First-principles data

CaAlCl6 (#225) by DFT (r2SCAN) => volumetric mass density 1.847 g/cm3, average nearest-neighbor distance 2.350 Å, unit-cell parameter a 10.02 Å, average first-shell bond length around the Cl site 2.299 Å
Mn2IrCo2PdGa2 (Fmm2) by DFT (r2SCAN) => volumetric mass density 10.43 g/cm3, average nearest-neighbor distance 2.555 Å, unit-cell parameter a 8.447 Å, cell length b 8.471 Å, lattice constant c 11.85 Å
ThSi2-type YSi2 (#141) by DFT (PBEsol) => volumetric mass density 4.292 g/cm3, average nearest-neighbor distance 2.562 Å, unit-cell parameter a 3.916 Å, lattice constant c 14.64 Å, average nearest-neighbor distance at the 12-coordinate Y site 3.060 Å; vs measured: density 4.39 g/cm³ (tetragonal, theoretical density), a = 4.04, c = 13.42 Å (alpha-ThSi2 type)
ScPt3Ge (#99) by DFT (r2SCAN) => volumetric mass density 12.87 g/cm3, average nearest-neighbor distance 2.492 Å, unit-cell parameter a 3.925 Å, lattice constant c 5.886 Å, average nearest-neighbor distance at the 12-coordinate Sc site 3.073 Å